We ran r2SCAN+rVV10 with HSE06 band edges on Pnma TiSi(210) on Ia-3 In2O3(100), fit 2 (remark: this method failed a lab check: a barrier's change between two metals on one substrate) and found that its electron barrier is -0.514 eV and its hole barrier is 3.12 eV.

When Imma Zn2SnO4 (010) [spinel (110)] grown on Pm-3m SrZrO3 (110) is calculated with r2SCAN+rVV10 with HSE06 band edges, the valence offset (film less substrate) is -0.224 eV and the conduction offset (film less substrate) is -2.26 eV.